First-principles data

HSE06 ΔSCF on r2SCAN+rVV10 geometries run on monoclinic HfO2(-111) hydroxylated to 2.3 bridged and 2.3 terminal OH groups/nm², surface Hf atom (bonded to 6 O, and to N of the adsorbate; 1.5 Å below the adsorbate-free surface's top heavy atom; one of 2 alike) beside the adsorbed product of the step O-H* + Ta(NtBu)(NEt2)3 → O-Ta(NtBu)(NEt2)2* + HNEt2, 0.76 nm⁻² coverage (remark: its lab check passed, but had no case like this; its calibration, in a metal, may not carry over; the product may have lower forms; less sure for a transition metal in a compound) finished: core-level Hf 4f7/2 binding energy (from the vacuum level of the adsorbate-free surface, calibrated to one measured line) = 21.19 eV